DFT results

| Compound | System | Theory | Remark | Core-level Ga 2p3/2 binding energy (from the vacuum level of the adsorbate-free surface, calibrated to one measured line) [eV] |
|---|---|---|---|---|
| bare, unpassivated (110) GaAs | surface Ga atom (bonded to 3 As, and to O of the adsorbate; 0.5 Å below the adsorbate-free surface's top heavy atom) beside reacted H2O2 (split into H2O (on Ga) and O (on As and Ga)), coverage 0.74 per nm² | r²SCAN ΔSCF on r²SCAN+rVV10 geometries | its lab check passed, but had no case like this; its calibration, in a metal, may not carry over; other products may be lower | 1121.92 |
| hydroxylated α-Al2O3(0001) surface with 15.3 bridging OH groups per nm² | Ga atom (in Cl5Ga2; bonded to 3 Cl, and to 3 O of the surface) of the adsorbed product of the step O-H* + Ga2Cl6 → O-Ga2Cl5* + HCl, coverage 0.73 per nm² | HSE06 ΔSCF on r²SCAN+rVV10 geometries | its lab check passed, but had no case like this; its calibration, in a metal, may not carry over; the product may have lower forms | 1122.46 |